hybrid DFT (HSE06) run on CaSc2HfO6 [P-6m2, hexagonal] finished: computed band gap = 1.09 eV
DFT (PBEsol) run on Co4Pd5Ni [P2/m, monoclinic] finished: formation energy = 0.07 eV/atom
DFT (r2SCAN) run on YSF [P4/nmm, tetragonal], on the lattice of NdSF finished: median energy of the optical transitions = 6.173 eV
DFT (r2SCAN) run on CuGaOSe [P3m1, trigonal] finished: lattice constant a = 3.644 Å, lattice constant c = 5.920 Å, density = 5.568 g/cm³, mean distance to the nearest neighbour = 2.036 Å, shortest distance from Se to its first shell of neighbours = 2.376 Å, longest distance from Se to its first shell of neighbours = 2.432 Å
r²SCAN+rVV10 run on TiMnTe4 [C2/m, monoclinic], +0.8% biaxial strain in the (100) plane finished: net magnetic moment = 0.57 μB/atom
hybrid DFT (HSE06) run on L10 NiPt, +1.5% shear strain between [001] and [100] finished: computed band gap = 0.00 eV; vs measured: unstrained Pt0.5Ni0.5 (alloy, disordered fcc, Fm-3m): band gap 0 eV (a metal, no gap)
DFT-LDA run on Zr2WReS8 [Pmm2, orthorhombic] finished: density of states within about 0.4 eV of the Fermi level = 0.431 states/eV per atom
hybrid DFT (HSE06) run on Ru2AgCu3 [Amm2, orthorhombic] finished: density of states within about 0.2 eV of the Fermi level = 0.614 states/eV per atom
MACE-MPA-0 (machine-learned potential) run on Mg5Ir6Al [Immm, orthorhombic] finished: shear modulus (Hill average) = 78.93 GPa, Young's modulus (Hill average) = 203.3 GPa, Poisson's ratio (Hill average) = 0.288, longitudinal speed of sound in a polycrystal = 4.692 km/s, transverse speed of sound in a polycrystal = 2.560 km/s, elastic Debye temperature = 345.0 K
hybrid DFT (HSE06) run on HgPbZnCdS4 [Cm, monoclinic] (remark: doubtful) finished: hole mass (harmonic mean over directions) = 1.353 m_e
PBEsol+DMFT run on WMn2Ge [P4/mmm, tetragonal] finished: largest lasting moment of a d shell in the paramagnet = 0.221 μB, largest instantaneous moment of a d shell = 1.908 μB, mass enhancement of the quasiparticles = 1.315
PET-OMAD-S (machine-learned potential) run on W2Mo2NbCrC6 [Cm, monoclinic], -3.6% biaxial strain in the (001) plane, other dimensions held finished: energy relative to the unstrained cell = 75.70 meV/atom, mean in-plane stress, positive in tension = -36.15 GPa
PET-OMAD-S (machine-learned potential) run on W3MoN4 [Fdd2, orthorhombic] finished: bulk modulus = 350 GPa
PET-OMat-S (machine-learned potential) run on mu-Nb7Ni6, at 5 GPa finished: volume = 14.3 Å³/atom
DFT-LDA run on AgAl5 [P-3m1, trigonal] finished: density of states within about 0.2 eV of the Fermi level = 0.399 states/eV per atom
DFT (PBEsol) run on Y2Zr2Rh3 [R-3m, rhombohedral], -1% biaxial strain in the (0001) plane finished: density of states within about 0.2 eV of the Fermi level = 0.707 states/eV per atom, energy relative to the unstrained cell = 1.757 meV/atom, mean in-plane stress, positive in tension = -1.195 GPa
LAK run on dolomite-type MgCdC2O6 (remark: doubtful: it includes the strain energy of another functional's geometry) finished: formation energy = -1.97 eV/atom
rev-vdW-DF2 run on Ba5Ga5Sn [P-6m2, hexagonal], +2.4% biaxial strain in the (0001) plane finished: density of states within about 0.4 eV of the Fermi level = 0.418 states/eV per atom
hybrid DFT (HSE06) run on RhC6N6H3 [P-31m, trigonal], +2.4% biaxial strain in the (0001) plane (remark: doubtful: the result may have an error that comes from the set-up or the analysis) finished: mean electron effective mass = 2.32 m_e
hybrid DFT (HSE06) run on BaLaBiZrO6 [R3, rhombohedral] finished: formation energy = -2.82 eV/atom
SevenNet-0 (machine-learned potential) run on KBa2PtO6 [P4/mmm, tetragonal] finished: lowest optical phonon at the zone centre (negative if imaginary) = -93.08 cm⁻¹
r²SCAN+SOC run on Co2Pt [C2/m, monoclinic], spins parallel finished: computed band gap = 0.00 eV
PET-OMAD-S (machine-learned potential) run on La3RhPd2Ga3 [P-62m, hexagonal] (remark: without LO-TO splitting) finished: highest zone-center phonon frequency = 185 cm-1
DFT (PBEsol) run on In3Al3Sb2As4 [P3m1, trigonal] finished: onset of strong absorption (10 per μm) = 1.759 eV, reflectance at 589 nm = 42.58 %, refractive index at 589 nm = 4.357, extinction coefficient at 589 nm = 1.287, refractive index at 193 nm = 0.892, extinction coefficient at 193 nm = 2.301
DFT (r2SCAN) run on CdMg4Se3Te2 [Cm, monoclinic] finished: transverse speed of sound in a polycrystal = 1.992 km/s, elastic Debye temperature = 215.8 K
DFT (PBEsol) run on FeNiSe4 [P21/c, monoclinic] finished: volume = 16.0 Å³/atom
SevenNet-0 (machine-learned potential) run on BaPbSnO4 [Cmc21, orthorhombic] finished: lowest optical phonon at the zone centre (negative if imaginary) = -100.8 cm⁻¹
DFT (r2SCAN) run on WNi4Al3 [I4/mmm, tetragonal], -1% uniaxial strain along [001] finished: lattice constant a = 4.200 Å, lattice constant c = 11.15 Å, density = 8.437 g/cm³, mean distance to the nearest neighbour = 2.508 Å, shortest distance from Al to its first shell of neighbours = 2.496 Å, longest distance from Al to its first shell of neighbours = 2.970 Å
DFT (r2SCAN) run on TiNbAu8 [P4/m, tetragonal] finished: net magnetic moment = 0.14 μB/atom
PET-OMat-S (machine-learned potential) run on CuHg2AlSe4 [I-42m, tetragonal] (remark: without LO-TO splitting) finished: highest zone-center phonon frequency = 319 cm-1
DFT (r2SCAN) run on HfTe [P63/mmc] finished: density of states within about 0.2 eV of the Fermi level = 0.317 states/eV per atom
DFT (PBEsol) run on Ba2TiOS3 [Immm, orthorhombic] (remark: without LO-TO splitting) finished: highest zone-center phonon frequency = 335 cm-1